Calculated properties

GGA-PBE gives SnSi3C4 in Amm2 (+4.5% uniaxial deformation along [001]) a strain energy of 19.29 meV per atom and a uniaxial stress (+ tensile, − compressive) of 12.08 GPa.

PBE+D3(BJ) predicts that HfTiSSe3 in P3m1 (+1.5% uniaxial strain along [11-20]) has a strain energy of 1.617 meV per atom and a uniaxial stress (+ tensile, − compressive) of 1.680 GPa.

MACE-MPA-0 (machine-learned potential) predicts that Nb6CN2 in P-3m1 (under biaxial strain of -1% in the (0001) plane) has a strain energy of 3.422 meV per atom and an average in-plane stress (σxx + σyy)/2 (tensile > 0) of -3.987 GPa.

MACE-MPA-0 (machine-learned potential) gives chalcopyrite CuGaSe2 (under biaxial strain of +2.4% in the (001) plane) a strain energy of 5.318 meV per atom and an average in-plane stress (σxx + σyy)/2 (tensile > 0) of 1.524 GPa.

GGA-PBE predicts that CuInSTe in I212121 (+3.6% shear strain between [100] and [010]) has a strain energy of 3.316 meV per atom and a shear stress of 1.129 GPa.

GFN1-xTB (tight binding) gives CaGa4O7 in C2/c (+2% biaxial strain in the (001) plane, other dimensions held) a strain energy of 5.749 meV per atom and an average in-plane stress (σxx + σyy)/2 (tensile > 0) of 3.318 GPa.

PET-OMat-S (machine-learned potential) gives PtAl2 in I4/mmm (under biaxial strain of -3% in the (001) plane) a strain energy of 22.99 meV per atom and an average in-plane stress (σxx + σyy)/2 (tensile > 0) of -8.067 GPa.

PET-OMat-S (machine-learned potential) predicts that InGa2N3 in I-4m2 (-1% uniaxial deformation along [001]) has a strain energy of 0.551 meV per atom and a uniaxial stress (+ tensile, − compressive) of -1.343 GPa.

MACE-MPA-0 (machine-learned potential) gives Pb3ZrTi2O9 in Cmm2 (+1.2% uniaxial deformation along [010]) a strain energy of 0.862 meV per atom and a uniaxial stress (+ tensile, − compressive) of 1.291 GPa.

Stillinger-Weber (force field) gives Cd2Zn6S5Se3 in P3m1 (under biaxial strain of +1% in the (11-20) plane) a strain energy of 1.801 meV per atom and an average in-plane stress (σxx + σyy)/2 (tensile > 0) of 1.285 GPa.

r²SCAN gives Na2TaNbO6 in Fm-3m (+2% uniaxial strain along [110], other dimensions held) a strain energy of 4.890 meV per atom and a uniaxial stress (+ tensile, − compressive) of 6.663 GPa.

DFT-LDA predicts that Ge2N2O in Cmc21 (+2% biaxial strain in the (001) plane) has a strain energy of 6.149 meV per atom and an average in-plane stress (σxx + σyy)/2 (tensile > 0) of 3.864 GPa.

DFT-LDA gives Mg2SnSiN4 in I-4 (+1.5% uniaxial deformation along [100]) a strain energy of 1.077 meV per atom and a uniaxial stress (+ tensile, − compressive) of 2.157 GPa.

SevenNet-l3i5 (machine-learned potential) predicts that PbAl2ZrO6 in Imm2 (under biaxial strain of -3% in the (010) plane) has a strain energy of 17.28 meV per atom and an average in-plane stress (σxx + σyy)/2 (tensile > 0) of -8.627 GPa.

GGA-PBEsol gives SnSi7 in Pm (under biaxial strain of -1% in the (001) plane) a strain energy of 2.546 meV per atom and an average in-plane stress (σxx + σyy)/2 (tensile > 0) of -1.910 GPa.

GGA-PBE predicts that RuCo2NiSi8 in C2/m (under biaxial strain of -0.5% in the (010) plane) has a strain energy of 0.513 meV per atom and an average in-plane stress (σxx + σyy)/2 (tensile > 0) of -1.245 GPa.